Calculated properties

r2SCAN + harmonic transition-state theory run on O vacancy near the interface of SiO2 on the polar faces of Al0.25Ga0.75N, 1.0 Å into the amorphous SiO2 from interface 1, the metal face, (0001), of Al0.25Ga0.75N against SiO2, total charge +1, reaction: H in the O vacancy → the vacancy + H on a nearby anion (remark: one path at one site in one model; only H's modes are counted; no tunnelling; not checked against measurements) finished: factor by which the forward reaction is faster with hydrogen than with deuterium at 125 °C = 2.0, factor by which the forward reaction is faster with hydrogen than with deuterium at 400 °C = 1.6
ωB97M-V/SMD//B3LYP-D4 run on the aqueous cleavage of the Si-Ge bond of Si(GeH3)(OH)2-GeH3 (a cluster model of SiGe) by water (helped by ethylenediamine), 3 further explicit waters, etchant at 1 mol/L, associative path (remark: this method missed its lab check; ωB97M-V's barriers for Ge and SiGe are far above those from measured etch rates) finished: Δ‡G at 25 °C (greatest increase from the reactants or any preceding local minimum) = 39.6 kJ/mol, decadic logarithm of the Eyring–Polanyi rate per bond in s⁻¹ at 25 °C with etchant at 1 mol dm⁻³ = 5.8, log_10 of the second-order transition-state theory rate constant per bond in M⁻¹ s⁻¹ (25 °C, dilute limit) = 5.8
r2SCAN-D4/SMD//B3LYP-D4 with 12 explicit outer waters run on [Fe(H2O)6]^3+ + C5H5N <=> [Fe(C5H5N)(H2O)5]^3+ + H2O (aqueous), ligand, in any protonation state: pyridine (remark: the same calculation in ωB97M-V/SMD missed its lab check; the method's mean absolute error on like measurements is 1.9 log units) finished: log₁₀ K_bind (25 °C) = 0.7
rev-vdW-DF2 run on Mo2N(001) slab (β phase, Mo/N termination) with MoF2 adsorbed finished: total net Bader charge summed over the adsorbate atoms = -0.69 e, ΔΦ upon adsorption (1 adsorbate per 1.08 nm²) = 0.01 eV, top harmonic vibrational frequency of the adsorbed species = 498 cm⁻¹
B2GP-PLYP-D3(BJ)//ωB97X-D3(BJ) run on gas-phase dissociative ionization e⁻ + SiH3(CH2Ph) → SiH3 + CH2Ph⁺ + 2 e⁻ (remark: not checked against measurements) finished: 0 K thermochemical threshold energy = 10.30 eV
ωB97M-V//r2SCAN+rVV10 run on amorphous SiO2 surface bearing 4.1 OH groups per nm², reaction Ru(tmm)(CO)3 → Ru(tmm)(CO)2* + CO (Ru(tmm)(CO)3 = tricarbonyl(trimethylenemethane)ruthenium) at a full inhibitor layer of 1,3-dimethylimidazol-2-ylidene (bound by IMe + H* → C5H9N2*; 0.7 per nm²), 1.45 nm² of surface per supercell (remark: not checked against measurements; one patch of a glass that a learned potential made; the slab has a lower form) finished: ΔEr for forming the adsorbed products from the non-interacting reactants = 0.09 eV, E(separated products) − E(separated reactants) = 0.30 eV
r2SCAN on r2SCAN+rVV10 geometries run on amorphous-phase HfO2, one Ar atom, at the minimum-energy site of one simulation cell, centre 1.68 Å from the closest atom of the guest-free glass, closest contact Ar···O = 2.62 Å (remark: not checked against measurements; a learned potential made the glass; bonds of the glass change) finished: ΔE_sol (free gas → dissolved state, negative if exothermic) = 1.95 eV
PBEsol ΔSCF on r2SCAN+rVV10 geometries run on adsorbate-free Rh(111), Cl atom (bonded to Si, and to Rh of the surface; one of 3 alike) of intact adsorbed SiCl4, at a coverage of 1.01/nm² (remark: its lab check passed, but had no case like this; at best metastable, as a reacted form is lower) finished: Cl 2p3/2 core-electron binding energy (CEBE) from EF on a scale anchored to one measured line = 200.27 eV
r2SCAN with a full core hole run on amorphous In-Ga-Zn oxide (In:Ga:Zn = 4:1:1), O atom (neighbours In at 2.02 Å (which has 5 O), In at 2.06 Å (6 O), In at 2.20 Å (6 O)), defect-free, quenched sample 1, 1 eV broadening, energy scale calibrated to ZnO's measured peak (remark: such values missed their lab check; a learned potential made the glass) finished: oxygen K-edge XAS onset (0.25 Mb cross-section threshold) = 530.99 eV, E_centroid (O K-edge XAS, 528–548 eV) = 538.33 eV, photon energy of the 1st of 2 absorption maxima at the oxygen K edge = 532.8 eV, position of the 2nd of 2 oxygen K-edge absorption peaks = 540.0 eV
r2SCAN+rVV10 run on freestanding BiOCl monolayer with one Cl vacancy (remark: not checked against measurements) finished: defect formation energy in the neutral charge state, with the chemical potential set by Cl2 gas = 3.73 eV
CCSD(T)//PBE0-D3(BJ) run on gas-phase reaction ReO3(OtBu) → ReO3 + OtBu (remark: not checked against measurements) finished: BDE_298 = 422.7 kJ/mol
r2SCAN+rVV10 run on fluorinated β-Ga2O3(010), with 11.6 F per nm², reaction Ga(hfac)* + 2 F* → Ga vacancy + GaF2(hfac)(g) at a top Ga atom (originally bonded to 3 F and 2 O), 1.37 nm² cell (remark: not checked against measurements; a state may be metastable; the surface is metastable, as it has a lower form) finished: etch product desorption energy = 4.85 eV